compound, space group, theory, atomic volume [Å^3/atom]
Fr2FeF7, I4/mmm, r²SCAN+U, 19
defect chalcopyrite ZnGa2S4, I-4, DFT-PBE, 22